Computed values

At the DFT-LDA level, orthorhombic Br₂Cd₃Cl₂F₂ (Fmmm, orthorhombic) (uniaxial [001] strain of +1%) shows a total energy per atom referenced to zero strain of 0.440 meV atom⁻¹ and a tension-positive uniaxial stress of 0.511 GPa. At the r2SCAN+D3(BJ) level, monoclinic HfSe₈TaZr₂ (C2/m, monoclinic) (sheared by +1.2% between the [001] and [010] axes) shows a total energy per atom referenced to zero strain of 0.539 meV atom⁻¹ and a τ of 0.595 GPa. According to PET-OMAD-S (machine-learned potential), monoclinic GeN₄Si₂ (Cc, monoclinic) ((001)-plane biaxial strain: -2%) has a total energy per atom referenced to zero strain of 13.01 meV atom⁻¹ and a mean in-plane stress (negative in compression) of -10.43 GPa. According to DFT (PBEsol), tetragonal AlGa₂P₃ (I4̄m2, tetragonal) (uniaxial strain ∥ [100]: +1%, transverse dimensions constant) has a total energy per atom referenced to zero strain of 0.916 meV atom⁻¹ and a tension-positive uniaxial stress of 1.589 GPa. According to revPBE, orthorhombic tantalum(V) oxide (Cmmm, orthorhombic) (+2.25% biaxial strain in (001), no Poisson relaxation) has a total energy per atom referenced to zero strain of 22.53 meV atom⁻¹ and a mean in-plane stress (negative in compression) of 10.58 GPa. At the PET-MAD-S 1.6 (machine-learned potential) level, trigonal GaIn₃N₄ (P3m1, trigonal) (sheared by +1.8% between the [112̄0] and [0001] axes) shows a total energy per atom referenced to zero strain of 0.818 meV atom⁻¹ and a τ of 0.969 GPa. At the DFT (PBEsol) level, monoclinic BrCl₃Li₄ (C2/m, monoclinic) (+3% biaxial strain in (001), no Poisson relaxation) shows a total energy per atom referenced to zero strain of 6.624 meV atom⁻¹ and a mean in-plane stress (negative in compression) of 2.039 GPa. At the SevenNet-l3i5 (machine-learned potential) level, monoclinic GePt₈Si₇ (Pm, monoclinic) (uniaxial [001] strain of -1%) shows a total energy per atom referenced to zero strain of 0.546 meV atom⁻¹ and a tension-positive uniaxial stress of -1.113 GPa. According to DFT (PBE), tetragonal Au₂K₃O₂Rb₃ (P4̄m2, tetragonal) (uniaxial [110] strain of -1.2%) has a total energy per atom referenced to zero strain of 0.403 meV atom⁻¹ and a tension-positive uniaxial stress of -0.286 GPa. At the DFT (PBEsol) level, Sc7AlN8 (C2/m) (+2.4% uniaxial strain along [100]) shows a total energy per atom referenced to zero strain of 6.163 meV atom⁻¹ and a tension-positive uniaxial stress of 7.476 GPa. At the MACE-MPA-0 (machine-learned potential) level, tetragonal Al₂LaO₆Y (I4̄2m, tetragonal) ((001)-plane biaxial strain: +1.6%) shows a total energy per atom referenced to zero strain of 5.308 meV atom⁻¹ and a mean in-plane stress (negative in compression) of 4.782 GPa. According to PET-OMAD-S (machine-learned potential), tetragonal AgCuSn (I4/mmm, tetragonal) (uniaxial [110] strain of -2.4%) has a total energy per atom referenced to zero strain of 2.852 meV atom⁻¹ and a tension-positive uniaxial stress of -2.277 GPa. According to bond-order (force field), rhombohedral CdTe₂Zn (R3m, rhombohedral) (sheared by +1.12% between the [11̄00] and [112̄0] axes) has a total energy per atom referenced to zero strain of 0.274 meV atom⁻¹ and a τ of 0.244 GPa. According to PET-OMat-S (machine-learned potential), Mg3ZnO4 (Pm-3m) (-3% uniaxial strain along [111]) has a total energy per atom referenced to zero strain of 8.127 meV atom⁻¹ and a tension-positive uniaxial stress of -8.765 GPa. According to DFT (PBEsol), CdZn3Se3Te (Cm) (-3.6% uniaxial strain along [010]) has a total energy per atom referenced to zero strain of 6.972 meV atom⁻¹ and a tension-positive uniaxial stress of -2.427 GPa. At the PBEsol+D3 level, orthorhombic Ge₃O₈Si (Immm, orthorhombic) ((001)-plane biaxial strain: -1%) shows a total energy per atom referenced to zero strain of 4.078 meV atom⁻¹ and a mean in-plane stress (negative in compression) of -7.367 GPa.